Simulation summary

Within r²SCAN, C3Nb4 [R3m, No. 160] is found to have a mass per unit volume of 7.73 g cm⁻³. Within r²SCAN, CePt4Ge12 [Im-3] is found to have a mass per unit volume of 9.21 g cm⁻³. Within r²SCAN, CrMn3Te4 [P-3m1, No. 164] is found to have a mass per unit volume of 6.28 g cm⁻³. Within r²SCAN, GaSnY4 [C2/c, No. 15] is found to have a mass per unit volume of 5.27 g cm⁻³.